Simulation summary

When a neutral Al vacancy (site 1 of 4) in monoclinic ZnAl6SiN8 (Pm, no. 6) (32-site supercell) is calculated with HSE03, the calculated maximum gap around the Fermi energy is 2.485 eV, the calculated E_LUMO − E_HOMO is 0.911 eV, the total spin moment ms of the cell is 3 Bohr magnetons and the highest spin magnetic moment among all atomic sites is 0.582 Bohr magnetons. When trigonal ZrSnS4 (P-3m1, no. 164) is calculated with HSE06@PBE, the calculated maximum gap around the Fermi energy is 1.771 eV and the calculated E_LUMO − E_HOMO is 1.771 eV. When a neutral S vacancy (site 5 of 6) in monoclinic MgHg2Zn3S6 (Cm, no. 8) (24-site supercell) is calculated with PBE+D3, the calculated maximum gap around the Fermi energy is 1.231 eV and the calculated E_LUMO − E_HOMO is 1.231 eV. We ran DFT (PBE) on RuAsP (Pmn21) and found that its calculated maximum gap around the Fermi energy is 0.477 eV and its calculated E_LUMO − E_HOMO is 0.477 eV. In experiments on RuAsP (phase not stated), the optical gap is 0.8 eV (298 K, approximate, sintered powder, diffuse reflectance). When a Pb dopant on a Ba site in scheelite-type barium tungsten oxide (I41/a, no. 88) (substitution level 1/4) is calculated with PBE0@PBE, the calculated maximum gap around the Fermi energy is 6.422 eV and the calculated E_LUMO − E_HOMO is 6.422 eV. We ran HSE06@PBE on GeSi3O8 (C2) and found that its calculated maximum gap around the Fermi energy is 6.578 eV and its calculated E_LUMO − E_HOMO is 6.578 eV. We ran HSE03 on a neutral native Mo interstitial in scheelite-type lead molybdenum oxide (24-site supercell) and found that its calculated maximum gap around the Fermi energy is 1.578 eV and its calculated E_LUMO − E_HOMO is 1.578 eV. When neutral Se on the S site in trigonal Zn3SSe2 (P3m1, no. 156) (24-site supercell) is calculated with HSE06@PBE, the calculated maximum gap around the Fermi energy is 2.300 eV and the calculated E_LUMO − E_HOMO is 2.300 eV.